Calculated properties

Q: What does DFT-PBEsol give for NaLiTe in F$\bar{4}$3m?
A: The hole mass (harmonic mean over directions) is 0.556 m_e, the shear modulus (Hill average) is 10.48 GPa, the Young's modulus (Hill average) is 27.31 GPa, the elastic constant C11 is 39.34 GPa and the elastic constant C12 is 15.04 GPa.

Task: estimate the TASK result for SrCaAg2P2 in P-3m1.
Answer: hole mass (harmonic mean over directions) 0.148 m_e